Relaxed structures from a DFT study of B on Be's site next to B on Be's site in BeO (P63mc)

They can include metastable forms and reference structures, such as a clean host or a free molecule. Learned potentials proposed many of the starting structures, and made any amorphous part.

A periodic cell (B2Be148O150, charge +2), relaxed in HSE06:
300
Lattice="13.4213 0 0 -6.7107 11.6232 0 0 0 13.0724" pbc="T T T"
Be 0.005 1.548 0.006
Be 2.681 1.549 0.005
Be 5.358 1.544 0.011
Be 10.748 1.542 0.008
Be -1.327 3.881 0.005
Be 1.345 3.877 0.005
Be 4.015 3.879 0.006
Be -2.671 6.21 0.005
Be 0.007 6.203 0.007
Be 2.682 6.201 0.005
Be 5.356 6.209 0.007
Be 8.051 6.213 0.008
Be -4.025 8.529 0.006
Be -1.339 8.525 0.005
Be 1.343 8.521 0.005
Be 4.024 8.523 0.004
Be 6.708 8.528 0.006
Be -5.369 10.848 0.005
Be -2.686 10.846 0.005
Be -0.002 10.836 0.006
Be 2.686 10.833 0.007
Be 5.371 10.844 0.006
O -0.001 1.55 1.648
O 2.684 1.55 1.647
O 5.369 1.55 1.643
O 8.053 1.562 1.61
O 10.737 1.551 1.639
O -1.346 3.874 1.641
O 1.342 3.874 1.647
O 4.029 3.873 1.644
O 6.722 3.869 1.61
O 9.386 3.869 1.607
O -2.687 6.197 1.641
O -0.001 6.198 1.648
O 2.685 6.198 1.648
O 5.371 6.197 1.645
O 8.054 6.199 1.639
O -4.027 8.523 1.648
O -1.343 8.524 1.647
O 1.342 8.525 1.648
O 4.027 8.524 1.647
O 6.711 8.523 1.648
O -5.369 10.848 1.648
O -2.684 10.848 1.647
O 5.368 10.849 1.648
O 0.001 10.852 1.644
O 2.683 10.852 1.645
Be 1.343 0.774 2.182
Be 4.021 0.772 2.182
Be 6.706 0.773 2.173
Be 9.398 0.773 2.172
Be 12.084 0.772 2.181
Be 0.003 3.098 2.181
Be 2.683 3.098 2.182
Be 5.365 3.097 2.173
Be 8.051 3.099 2.165
Be 10.741 3.097 2.168
Be -1.34 5.426 2.179
Be 1.343 5.424 2.182
Be 4.024 5.425 2.182
Be 6.711 5.428 2.172
Be 9.394 5.43 2.168
Be 0 7.75 2.182
Be 2.684 7.749 2.182
Be -2.684 7.752 2.181
Be 5.368 7.751 2.182
Be 8.052 7.755 2.181
Be -4.027 10.075 2.182
Be -1.344 10.073 2.182
Be 1.341 10.071 2.182
Be 4.028 10.072 2.182
Be 6.711 10.074 2.183
O 1.34 0.775 3.828
O 4.027 0.776 3.827
O 6.714 0.778 3.819
O 9.392 0.779 3.82
O 12.075 0.777 3.829
O -0.004 3.101 3.829
O 2.684 3.1 3.828
O 5.373 3.101 3.819
O 8.051 3.099 3.809
O 10.734 3.1 3.814
O -1.346 5.422 3.829
O 1.341 5.423 3.828
O 4.027 5.423 3.827
O 6.712 5.42 3.82
O 9.393 5.422 3.814
O -2.685 7.745 3.829
O -0.002 7.748 3.828
O 2.684 7.749 3.828
O 5.368 7.747 3.828
O 8.052 7.744 3.829
O -4.027 10.072 3.828
O -1.342 10.073 3.828
O 1.341 10.075 3.827
O 4.025 10.074 3.828
O 6.709 10.073 3.829
Be 8.051 1.545 4.342
Be 10.737 1.548 4.347
Be -1.341 3.875 4.35
Be 6.706 3.875 4.342
Be 9.395 3.875 4.317
Be -2.684 6.2 4.35
Be 8.051 6.2 4.347
Be 0.001 1.549 4.358
Be 2.683 1.549 4.358
Be 5.366 1.549 4.351
Be 1.342 3.875 4.359
Be 4.024 3.875 4.355
Be 0.002 6.2 4.357
Be 2.683 6.2 4.357
Be 5.365 6.2 4.354
Be -4.027 8.525 4.358
Be -1.342 8.523 4.359
Be 1.342 8.522 4.357
Be 4.025 8.523 4.358
Be 6.709 8.524 4.358
Be -5.369 10.848 4.359
Be -2.686 10.847 4.358
Be -0.001 10.846 4.355
Be 2.683 10.845 4.354
Be 5.368 10.847 4.358
O 2.683 1.549 6.007
O -0.005 1.551 6.008
O 5.371 1.552 6.006
O 8.054 1.56 6.008
O 10.729 1.562 6.016
O -1.36 3.869 6.018
O 1.336 3.872 6.01
O 4.031 3.871 6.008
O 6.72 3.871 6.008
O 9.393 3.873 5.975
O -2.697 6.187 6.018
O -0.006 6.196 6.008
O 2.684 6.197 6.007
O 5.373 6.195 6.007
O 8.06 6.186 6.016
O -4.028 8.519 6.008
O -1.347 8.52 6.01
O 1.34 8.524 6.007
O 4.027 8.524 6.008
O 6.713 8.519 6.01
O -5.37 10.848 6.007
O -2.685 10.848 6.007
O -0.001 10.854 6.008
O 2.683 10.855 6.007
O 5.366 10.853 6.01
Be 1.341 0.773 6.535
Be 4.022 0.773 6.532
Be 6.706 0.774 6.526
Be 9.394 0.769 6.526
Be 12.081 0.776 6.532
Be -0.002 3.096 6.534
Be 2.682 3.097 6.534
Be 5.366 3.096 6.526
Be 8.063 3.105 6.46
Be 10.721 3.106 6.484
Be -1.34 5.426 6.532
Be 1.342 5.424 6.535
Be 4.023 5.424 6.533
Be 6.704 5.427 6.526
Be 9.393 5.407 6.485
Be -2.689 7.749 6.534
Be -0.001 7.749 6.535
Be 2.683 7.748 6.535
Be 5.367 7.75 6.534
Be 8.054 7.75 6.532
Be -4.028 10.074 6.535
Be -1.346 10.073 6.534
Be 1.34 10.071 6.533
Be 4.026 10.072 6.534
Be 6.711 10.074 6.535
O 1.336 0.778 8.185
O 4.032 0.778 8.184
O 6.731 0.803 8.193
O 9.385 0.782 8.196
O 12.058 0.798 8.187
O -0.032 3.104 8.189
O 2.686 3.1 8.186
O 5.402 3.104 8.193
O 8.156 3.159 8.198
O 10.599 3.166 8.245
O 9.384 5.272 8.245
O -1.347 5.422 8.189
O 1.339 5.423 8.185
O 4.028 5.421 8.185
O 6.712 5.412 8.196
O -2.697 7.719 8.189
O -0.003 7.748 8.185
O 2.683 7.748 8.185
O 5.37 7.744 8.187
O 8.062 7.719 8.187
O -4.027 10.067 8.185
O -1.341 10.075 8.186
O 1.34 10.077 8.185
O 4.022 10.077 8.187
O 6.709 10.072 8.185
Be 2.681 1.549 8.714
Be 5.363 1.547 8.713
Be 8.065 1.542 8.69
Be 10.721 1.52 8.731
Be -0.002 1.551 8.718
Be -1.33 3.905 8.734
Be 1.341 3.877 8.714
Be 4.025 3.878 8.711
Be 6.71 3.889 8.69
B 9.368 3.859 8.69
Be -2.652 6.195 8.734
Be 0.011 6.206 8.718
Be 2.682 6.2 8.715
Be 5.354 6.203 8.714
Be 8.019 6.2 8.731
Be -4.027 8.522 8.718
Be -1.341 8.522 8.714
Be 1.342 8.522 8.715
Be 4.023 8.522 8.714
Be 6.707 8.523 8.714
Be -5.369 10.848 8.716
Be -2.687 10.846 8.714
Be 0.002 10.846 8.711
Be 2.68 10.834 8.714
Be 5.366 10.846 8.714
O 9.287 3.812 10.273
O 5.367 1.549 10.363
O 10.737 1.549 10.364
O -0.002 1.551 10.363
O 2.684 1.55 10.362
O 8.052 1.683 10.384
O 6.826 3.807 10.384
O -1.363 3.874 10.362
O 1.342 3.874 10.36
O 4.052 3.87 10.36
O -2.695 6.182 10.362
O -0.004 6.197 10.363
O 2.689 6.196 10.362
O 5.384 6.178 10.363
O 8.052 6.199 10.364
O -4.026 8.521 10.363
O -1.343 8.524 10.36
O 1.342 8.529 10.362
O 4.026 8.524 10.362
O 6.711 8.521 10.36
O -5.369 10.848 10.362
O -2.684 10.848 10.362
O 5.367 10.85 10.36
O 0.009 10.873 10.36
O 2.674 10.872 10.363
Be 1.344 0.772 10.897
Be 4.01 0.766 10.898
Be 6.666 0.766 10.912
Be 9.43 0.764 10.918
Be 12.1 0.761 10.902
Be 0.013 3.094 10.9
Be 2.683 3.096 10.895
Be 5.339 3.066 10.912
B 8.028 3.085 10.87
Be 10.788 3.058 10.908
Be -1.333 5.43 10.909
Be 1.345 5.425 10.898
Be 4.025 5.424 10.9
Be 6.719 5.46 10.918
Be 9.385 5.49 10.909
Be 2.683 7.749 10.897
Be -2.682 7.763 10.9
Be 0.003 7.751 10.898
Be 5.367 7.753 10.897
Be 8.051 7.774 10.902
Be -4.028 10.077 10.897
Be -1.346 10.075 10.895
Be 1.341 10.072 10.9
Be 4.029 10.071 10.897
Be 6.712 10.074 10.896
O 8.072 3.111 12.357
O 1.342 0.776 12.541
O 4.028 0.776 12.54
O 6.713 0.78 12.532
O 9.396 0.777 12.533
O 12.078 0.776 12.539
O -0.001 3.101 12.538
O 2.687 3.101 12.537
O 5.374 3.099 12.532
O 10.733 3.102 12.517
O -1.342 5.425 12.54
O 1.342 5.424 12.541
O 4.028 5.423 12.54
O 6.713 5.425 12.533
O 9.395 5.42 12.517
O -2.684 7.748 12.538
O 0 7.749 12.541
O 2.684 7.749 12.54
O 5.369 7.747 12.538
O 8.053 7.748 12.539
O -4.026 10.073 12.541
O -1.34 10.075 12.537
O 1.342 10.076 12.54
O 4.025 10.075 12.538
O 6.71 10.073 12.54
Be 8.056 1.51 13.059
Be 6.677 3.897 13.059
Be 9.429 3.894 13.055

A periodic cell (B2Be148O150), relaxed in HSE06:
300
Lattice="13.4213 0 0 -6.7107 11.6232 0 0 0 13.0724" pbc="T T T"
Be 0.006 1.544 0.003
Be 2.685 1.544 0.007
Be 5.366 1.529 0.023
Be 8.058 1.517 0.032
Be 10.746 1.534 0.015
Be 6.71 3.849 0.02
Be -1.338 3.867 0.005
Be 1.344 3.871 0.004
Be 4.024 3.868 0.009
Be 9.403 3.859 0.014
Be 2.679 6.193 -0.001
Be 1.336 8.511 0.002
Be -2.691 10.834 0.002
Be -0.005 10.828 0.014
Be 2.688 10.829 0.011
O 0.004 1.551 1.649
O -2.69 6.193 1.634
O -0.005 6.194 1.646
O 2.681 6.196 1.644
O 5.367 6.197 1.635
O 8.05 6.195 1.626
O -4.031 8.52 1.621
O -1.348 8.518 1.644
O 1.337 8.518 1.647
O 4.023 8.522 1.636
O 6.713 8.523 1.616
O -2.684 10.848 1.648
O 5.37 10.847 1.641
O -5.367 10.851 1.637
O 5.372 1.548 1.664
O 8.054 1.54 1.667
O 10.739 1.546 1.656
O 2.689 1.552 1.654
O -1.341 3.872 1.651
O 1.346 3.873 1.651
O 4.031 3.873 1.653
O 6.713 3.869 1.654
O 9.397 3.869 1.651
O -0.003 10.842 1.657
O 2.682 10.842 1.653
Be 1.346 0.776 2.181
Be 4.028 0.775 2.191
Be 6.709 0.768 2.197
Be 9.399 0.768 2.191
Be 12.085 0.773 2.182
Be 0.004 3.1 2.185
Be 2.689 3.102 2.189
Be 5.371 3.101 2.195
Be 8.055 3.096 2.19
Be 10.741 3.097 2.187
Be -1.347 5.423 2.18
Be 1.339 5.424 2.182
Be 4.024 5.425 2.177
Be 6.71 5.428 2.173
Be 9.394 5.423 2.172
Be -2.692 7.745 2.169
Be -0.006 7.745 2.18
Be 2.682 7.747 2.176
Be 5.37 7.755 2.16
Be 8.051 7.755 2.157
Be -4.028 10.073 2.169
Be -1.347 10.068 2.183
Be 1.34 10.067 2.185
Be 4.029 10.072 2.176
Be 6.714 10.074 2.166
O 1.351 0.789 3.827
O 4.039 0.792 3.839
O 6.711 0.781 3.843
O 9.395 0.779 3.834
O 12.083 0.785 3.826
O 0.005 3.108 3.831
O 2.697 3.113 3.838
O 5.382 3.117 3.844
O 8.054 3.106 3.837
O 10.737 3.103 3.833
O -1.349 5.427 3.829
O 1.338 5.429 3.829
O 4.022 5.431 3.819
O 6.711 5.442 3.812
O 9.397 5.424 3.811
O -2.687 7.748 3.815
O -0.006 7.749 3.825
O 2.679 7.754 3.819
O 5.364 7.769 3.796
O 8.053 7.772 3.791
O -4.021 10.091 3.812
O -1.343 10.076 3.828
O 1.339 10.075 3.828
O 4.025 10.084 3.818
O 6.714 10.091 3.809
Be 5.359 6.228 4.331
Be 8.063 6.233 4.328
Be -4.026 8.541 4.347
Be 4.022 8.536 4.346
Be 6.71 8.542 4.343
Be 0.006 1.557 4.361
Be 2.694 1.563 4.368
Be 5.379 1.572 4.382
Be 8.055 1.554 4.366
Be 10.74 1.553 4.362
Be -1.34 3.879 4.363
Be 1.349 3.882 4.366
Be 4.042 3.889 4.374
Be 6.724 3.906 4.368
Be 9.395 3.881 4.361
Be -2.695 6.203 4.36
Be -0.007 6.201 4.362
Be 2.681 6.207 4.357
Be -1.35 8.525 4.357
Be 1.336 8.525 4.357
Be -0.003 10.85 4.365
Be -5.364 10.86 4.354
Be -2.68 10.862 4.362
Be 2.682 10.85 4.358
Be 5.371 10.857 4.353
O 8.082 6.259 5.935
O 0.007 1.564 6.007
O 2.704 1.575 6.014
O 5.4 1.603 6.044
O 8.055 1.559 6.019
O 10.735 1.556 6.009
O -1.343 3.877 6.011
O 1.358 3.883 6.014
O 4.069 3.897 6.036
O 6.753 3.943 6.031
O 9.387 3.873 6.019
O -2.709 6.195 6.019
O -0.014 6.198 6.01
O 2.677 6.21 6.004
O 5.339 6.254 5.952
O -1.348 8.527 6.002
O 1.329 8.527 6.003
O -4.004 8.566 5.971
O 4.003 8.551 5.986
O 6.692 8.561 5.97
O -5.361 10.874 5.998
O -2.666 10.885 6.005
O -0.002 10.857 6.01
O 2.674 10.857 6.002
O 5.361 10.869 5.995
Be 1.357 0.795 6.539
Be 4.051 0.811 6.548
Be 9.399 0.773 6.54
Be 12.085 0.786 6.537
Be 0.01 3.11 6.54
Be 8.049 3.101 6.53
Be 10.738 3.102 6.537
Be -1.365 5.428 6.543
Be 1.339 5.434 6.539
Be 9.336 5.441 6.522
Be 4.038 5.46 6.531
Be 6.72 5.576 6.472
Be -2.706 7.761 6.53
Be -0.014 7.75 6.536
Be 2.676 7.763 6.532
Be 5.357 7.803 6.521
Be -4.015 10.102 6.537
Be -1.347 10.079 6.537
Be 1.337 10.074 6.538
Be 4.021 10.091 6.531
Be 6.712 10.099 6.533
Be 6.717 0.776 6.552
Be 2.718 3.123 6.551
Be 5.448 3.175 6.578
Be 8.056 7.816 6.566
O 6.727 5.961 7.992
O 8.073 8.017 8.106
O 6.717 0.74 8.205
O 9.407 0.748 8.192
O 1.366 0.817 8.184
O 4.076 0.838 8.195
O 12.084 0.799 8.184
O 0.013 3.117 8.187
O 2.755 3.136 8.198
O 10.733 3.087 8.19
O 9.208 5.343 8.198
O -1.403 5.422 8.19
O 1.333 5.433 8.186
O 4.049 5.47 8.179
O -2.71 7.742 8.174
O -0.02 7.742 8.183
O 2.665 7.761 8.18
O 5.305 7.87 8.163
O -1.346 10.067 8.185
O 1.335 10.064 8.188
O 4.011 10.105 8.179
O -3.985 10.158 8.177
O 6.695 10.155 8.171
O 8.048 2.946 8.268
O 5.602 3.236 8.286
Be 10.746 1.534 8.725
Be 0.013 1.563 8.715
Be 2.715 1.58 8.721
Be 5.427 1.568 8.748
Be 9.403 3.799 8.746
Be -1.344 3.875 8.718
Be 1.368 3.887 8.716
Be 4.112 3.941 8.742
Be -2.776 6.21 8.715
Be -0.03 6.196 8.712
Be 2.682 6.215 8.71
Be 5.362 6.338 8.674
Be -1.368 8.511 8.71
Be 1.324 8.514 8.715
Be -4.051 8.573 8.68
Be 3.998 8.568 8.711
Be 6.734 8.569 8.658
Be -0.01 10.815 8.726
Be 2.683 10.831 8.721
Be -5.358 10.875 8.699
Be -2.665 10.882 8.717
Be 5.366 10.87 8.71
Be 8.067 1.425 8.762
B 7.727 5.387 8.792
B 7.016 3.809 8.935
O 7.978 6.054 10.239
O -2.732 6.172 10.348
O 5.372 6.176 10.34
O -4.038 8.509 10.345
O 6.699 8.515 10.334
O 0.006 1.548 10.364
O 5.372 1.512 10.381
O 8.07 1.476 10.402
O 10.744 1.526 10.373
O 2.695 1.551 10.368
O 6.739 3.706 10.414
O 9.404 3.81 10.385
O -1.343 3.861 10.364
O 1.352 3.871 10.362
O 4.053 3.866 10.376
O -0.019 6.186 10.358
O 2.681 6.191 10.359
O -1.36 8.504 10.359
O 1.33 8.507 10.364
O 4.015 8.517 10.363
O -5.367 10.849 10.354
O -2.684 10.84 10.366
O -0.005 10.818 10.374
O 2.684 10.821 10.371
O 5.366 10.843 10.362
Be 8.03 7.716 10.779
Be 6.711 0.729 10.925
Be 9.416 0.729 10.92
Be 1.348 0.77 10.891
Be 4.02 0.752 10.904
Be 12.092 0.761 10.898
Be 5.345 3.028 10.929
Be 0.008 3.094 10.895
Be 2.691 3.097 10.898
Be 10.759 3.067 10.912
Be -1.361 5.412 10.886
Be 1.336 5.42 10.891
Be 4.025 5.423 10.891
Be 6.67 5.372 10.907
Be 9.371 5.371 10.875
Be -2.71 7.735 10.879
Be -0.015 7.736 10.892
Be 2.678 7.741 10.893
Be 5.369 7.744 10.873
Be 1.339 10.05 10.903
Be -4.035 10.059 10.88
Be -1.354 10.052 10.898
Be 4.032 10.059 10.897
Be 6.714 10.062 10.874
Be 8.106 2.998 10.971
O 1.346 0.771 12.54
O 12.087 0.767 12.545
O 0.004 3.096 12.542
O 2.687 3.095 12.544
O -1.353 5.414 12.533
O 1.336 5.419 12.539
O 4.023 5.416 12.538
O 6.699 5.389 12.526
O 9.378 5.401 12.519
O -2.693 7.732 12.527
O -0.008 7.738 12.539
O 2.679 7.74 12.539
O 5.365 7.733 12.523
O 8.044 7.707 12.476
O -4.031 10.06 12.53
O -1.348 10.059 12.545
O 1.34 10.06 12.548
O 4.029 10.063 12.542
O 6.714 10.062 12.526
O 4.025 0.764 12.55
O 6.71 0.755 12.563
O 9.404 0.755 12.56
O 5.366 3.077 12.558
O 8.063 3.065 12.576
O 10.744 3.084 12.552
Be -4.04 8.504 13.04
Be 6.714 8.507 13.037
Be -2.695 6.188 13.06
Be -0.008 6.191 13.071
Be 5.361 6.191 13.067
Be 8.045 6.184 13.054
Be -1.352 8.51 13.07
Be 4.026 8.514 13.065
Be -5.369 10.84 13.063
Be 5.375 10.837 13.069

A periodic cell (B2Be148O150, charge -1, net moment 1 μB), relaxed in HSE06:
300
Lattice="13.4213 0 0 -6.7107 11.6232 0 0 0 13.0724" pbc="T T T"
Be 0.009 1.545 0.003
Be 5.372 1.541 0.007
Be 8.064 1.52 0.036
Be 10.75 1.536 0.021
Be -1.328 3.869 0.013
Be 6.719 3.854 0.013
Be 9.416 3.862 0.029
Be -2.681 6.195 0
Be 0.004 6.194 -0.001
Be -1.343 8.516 -0.001
Be 1.345 8.514 0.001
Be 0.001 10.836 0.008
Be 2.692 10.833 0.011
Be 5.377 10.839 -0.001
O 2.686 1.55 1.644
O 1.346 3.874 1.646
O 4.032 3.872 1.643
O -2.682 6.196 1.643
O 0.001 6.196 1.647
O 2.686 6.197 1.64
O 5.372 6.197 1.636
O 8.055 6.197 1.638
O -4.026 8.522 1.628
O -1.341 8.52 1.644
O 1.343 8.519 1.647
O 4.027 8.521 1.639
O 6.714 8.523 1.624
O -2.682 10.847 1.643
O 5.37 10.847 1.645
O -5.368 10.85 1.638
O 5.372 1.548 1.653
O 8.057 1.54 1.672
O 10.74 1.546 1.664
O 0.002 1.55 1.65
O -1.338 3.874 1.658
O 6.715 3.87 1.654
O 9.402 3.871 1.665
O 0.001 10.842 1.652
O 2.686 10.843 1.655
Be 1.345 0.775 2.18
Be 4.027 0.775 2.18
Be 6.71 0.769 2.192
Be 9.398 0.769 2.198
Be 12.083 0.773 2.187
Be 0.005 3.1 2.186
Be 2.689 3.1 2.179
Be 5.372 3.1 2.191
Be 8.053 3.098 2.2
Be 10.741 3.098 2.198
Be -1.341 5.425 2.185
Be 1.345 5.424 2.179
Be 4.029 5.423 2.174
Be 6.712 5.423 2.182
Be 9.398 5.424 2.183
Be -2.687 7.748 2.173
Be 0 7.746 2.18
Be 2.687 7.746 2.176
Be 5.373 7.75 2.167
Be 8.053 7.754 2.166
Be -4.027 10.073 2.17
Be -1.344 10.071 2.18
Be 1.342 10.068 2.185
Be 4.03 10.07 2.18
Be 6.714 10.073 2.171
O 1.341 0.783 3.824
O 4.025 0.781 3.819
O 6.712 0.774 3.83
O 9.392 0.779 3.84
O 12.076 0.783 3.83
O -0.004 3.105 3.83
O 2.682 3.104 3.82
O 5.372 3.109 3.833
O 8.046 3.106 3.845
O 10.731 3.104 3.842
O -1.345 5.427 3.83
O 1.34 5.428 3.824
O 4.022 5.432 3.811
O 6.71 5.434 3.819
O 9.4 5.425 3.818
O -2.684 7.75 3.815
O -0.002 7.749 3.824
O 2.681 7.752 3.819
O 5.365 7.762 3.804
O 8.052 7.768 3.797
O -4.027 10.084 3.809
O -1.343 10.074 3.822
O 1.34 10.073 3.827
O 4.024 10.081 3.821
O 6.709 10.086 3.813
Be 5.363 6.215 4.347
Be 8.06 6.224 4.34
Be -0.001 1.555 4.364
Be 2.686 1.557 4.362
Be 5.368 1.555 4.366
Be 8.046 1.557 4.376
Be 10.733 1.555 4.373
Be -1.347 3.879 4.37
Be 1.342 3.878 4.362
Be 4.025 3.884 4.362
Be 6.705 3.895 4.397
Be 9.383 3.882 4.38
Be -2.69 6.204 4.362
Be -0.003 6.201 4.362
Be 2.685 6.203 4.358
Be -4.027 8.536 4.351
Be -1.346 8.526 4.357
Be 1.34 8.524 4.359
Be 4.025 8.531 4.353
Be 6.708 8.535 4.352
Be -0.003 10.85 4.363
Be -5.368 10.855 4.356
Be -2.686 10.855 4.356
Be 2.681 10.851 4.364
Be 5.367 10.855 4.359
O 8.087 6.248 5.938
O 5.374 1.543 5.986
O -0.007 1.561 6.006
O 2.684 1.562 6.003
O 8.042 1.56 6.022
O 10.724 1.562 6.017
O -1.357 3.881 6.013
O 1.331 3.883 6.002
O 4.01 3.897 5.984
O 9.37 3.883 6.033
O -2.693 6.204 6.01
O -0.01 6.201 6.007
O 2.675 6.209 6.001
O 5.347 6.236 5.969
O -1.342 8.526 5.999
O 1.334 8.526 6.002
O 4.007 8.545 5.99
O -4.005 8.555 5.97
O 6.69 8.553 5.976
O -0.001 10.846 6.004
O -5.37 10.864 5.997
O -2.678 10.859 5.992
O 2.672 10.857 6.005
O 5.356 10.867 5.999
O 6.708 3.92 6.051
Be 1.343 0.787 6.538
Be 4.031 0.785 6.542
Be 6.697 0.777 6.547
Be 9.383 0.78 6.549
Be 12.071 0.787 6.543
Be -0.008 3.11 6.542
Be 2.687 3.115 6.546
Be -1.359 5.432 6.545
Be 1.339 5.43 6.538
Be 4.038 5.436 6.531
Be 6.73 5.54 6.524
Be 9.356 5.458 6.524
Be -2.699 7.764 6.532
Be -0.008 7.751 6.536
Be 2.681 7.756 6.535
Be 5.361 7.782 6.536
Be -4.022 10.088 6.538
Be -1.348 10.077 6.535
Be 1.335 10.074 6.54
Be 4.018 10.086 6.536
Be 6.706 10.09 6.538
Be 5.35 3.109 6.586
Be 8.008 3.109 6.573
Be 10.716 3.113 6.558
Be 8.054 7.8 6.576
O 6.819 6.01 8.019
O 5.185 2.973 8.116
O 8.087 8.039 8.11
O 4.006 0.746 8.182
O 6.7 0.74 8.193
O 1.333 0.799 8.181
O 9.393 0.755 8.197
O 12.065 0.8 8.188
O -0.019 3.115 8.187
O 2.642 3.117 8.184
O 10.722 3.109 8.206
O -1.379 5.433 8.192
O 1.335 5.433 8.183
O 4.056 5.445 8.17
O 9.311 5.438 8.191
O -0.008 7.746 8.183
O -2.688 7.761 8.176
O 2.671 7.755 8.181
O 5.31 7.849 8.172
O -3.998 10.14 8.177
O -1.343 10.064 8.182
O 1.336 10.064 8.188
O 4.007 10.099 8.182
O 6.682 10.148 8.174
O 8.071 2.97 8.262
Be -0.005 1.562 8.714
Be 2.688 1.563 8.702
Be 5.34 1.554 8.694
Be 10.727 1.555 8.728
Be -1.358 3.881 8.723
Be 1.335 3.881 8.713
Be 4.064 3.861 8.689
Be -2.739 6.231 8.718
Be -0.014 6.2 8.712
Be 2.703 6.198 8.702
Be 5.411 6.279 8.676
Be -1.352 8.52 8.71
Be 1.335 8.515 8.714
Be -4.039 8.577 8.686
Be 4.007 8.555 8.712
Be 6.735 8.558 8.663
Be -0.012 10.83 8.718
Be 2.679 10.839 8.72
Be -5.368 10.865 8.697
Be -2.682 10.859 8.715
Be 5.357 10.87 8.712
Be 8.039 1.46 8.756
Be 9.362 3.861 8.783
B 7.871 5.484 8.843
B 7.261 3.977 9.043
O 8.042 6.135 10.288
O 5.395 6.178 10.348
O 6.709 8.522 10.342
O 0.004 1.55 10.366
O 2.691 1.548 10.361
O 5.373 1.516 10.369
O 8.075 1.493 10.405
O 10.747 1.533 10.38
O 9.448 3.829 10.434
O -1.329 3.869 10.374
O 1.349 3.874 10.366
O 4.053 3.864 10.362
O -2.698 6.189 10.363
O -0.002 6.193 10.362
O 2.695 6.191 10.355
O -4.019 8.524 10.356
O -1.344 8.512 10.362
O 1.341 8.511 10.364
O 4.024 8.518 10.366
O -5.366 10.849 10.356
O -2.679 10.839 10.371
O 0.001 10.826 10.371
O 2.688 10.827 10.373
O 5.367 10.846 10.366
O 6.803 3.748 10.461
Be 8.051 7.738 10.8
Be 6.708 0.748 10.909
Be 9.415 0.739 10.917
Be 1.35 0.773 10.886
Be 4.029 0.763 10.89
Be 12.09 0.764 10.899
Be 5.375 3.05 10.873
Be 0.015 3.098 10.897
Be 2.702 3.098 10.882
Be 10.778 3.074 10.927
Be -1.343 5.419 10.893
Be 1.35 5.421 10.887
Be 4.045 5.41 10.871
Be 6.707 5.388 10.907
Be 9.408 5.392 10.907
Be -2.693 7.747 10.885
Be -0.002 7.741 10.892
Be 2.689 7.739 10.889
Be 5.38 7.74 10.87
Be -4.027 10.068 10.884
Be -1.345 10.061 10.895
Be 1.343 10.057 10.899
Be 4.034 10.06 10.897
Be 6.716 10.065 10.875
Be 8.132 3.015 10.994
O 1.347 0.772 12.538
O 4.029 0.768 12.544
O 12.089 0.767 12.549
O 0.01 3.096 12.547
O 2.693 3.096 12.538
O 5.38 3.085 12.541
O -1.34 5.418 12.543
O 1.346 5.421 12.538
O 4.035 5.417 12.532
O 6.718 5.404 12.537
O 9.396 5.412 12.545
O -2.682 7.74 12.536
O 0.001 7.742 12.541
O 2.687 7.741 12.539
O 5.373 7.738 12.527
O 8.055 7.723 12.497
O -4.027 10.067 12.535
O -1.341 10.064 12.544
O 1.346 10.063 12.548
O 4.033 10.064 12.545
O 6.716 10.066 12.531
O 6.716 0.76 12.559
O 9.41 0.757 12.564
O 8.084 3.066 12.602
O 10.76 3.084 12.571
Be -4.032 8.512 13.049
Be 6.719 8.511 13.045
Be 2.689 1.547 13.069
Be 1.353 3.871 13.071
Be 4.038 3.867 13.065
Be 2.692 6.192 13.065
Be 5.372 6.192 13.064
Be 8.056 6.193 13.067
Be 4.033 8.514 13.065
Be -5.366 10.844 13.064
Be -2.685 10.842 13.07
